Computed values

compound & space group & functional & result \\
\hline
half-Heusler TaRhSn & - & r2SCAN with spin-orbit coupling & energy separation between the valence-band maximum and the split-off band in r2SCAN 0.078 eV; r²SCAN spin-splitting energy ΔE at the VBM 0.000 meV; α$_R$ (VBM, r2SCAN) 0.00 eV Å; CBM spin splitting (r2SCAN) 0.000 meV; Rashba coupling strength α$_R$ at the bottom of the conduction band in r2SCAN 0.04 eV Å \\
LaLuO$_3$ & R3c & r2SCAN with spin-orbit coupling & energy separation between the valence-band maximum and the split-off band in r2SCAN 0.119 eV; r²SCAN spin-splitting energy ΔE at the VBM 119 meV; α$_R$ (VBM, r2SCAN) 0.58 eV Å; proportion of spin along one axis at the top of the valence band (r2SCAN meta-GGA) 100 %; overall single-axis fraction of the VBM spin texture (r2SCAN) 72 % \\
LiAlTe$_2$ & I-42d & r2SCAN with spin-orbit coupling & energy separation between the valence-band maximum and the split-off band in r2SCAN 0.831 eV; r²SCAN spin-splitting energy ΔE at the VBM 6 meV; α$_R$ (VBM, r2SCAN) 0.21 eV Å; proportion of spin along one axis at the top of the valence band (r2SCAN meta-GGA) 50 %; overall single-axis fraction of the VBM spin texture (r2SCAN) 50 % \\
MgZnTe$_2$ & I-42d & r2SCAN with spin-orbit coupling & energy separation between the valence-band maximum and the split-off band in r2SCAN 0.841 eV; r²SCAN spin-splitting energy ΔE at the VBM 0.000 meV; α$_R$ (VBM, r2SCAN) 0.00 eV Å; CBM spin splitting (r2SCAN) 0.000 meV; Rashba coupling strength α$_R$ at the bottom of the conduction band in r2SCAN 0.00 eV Å \\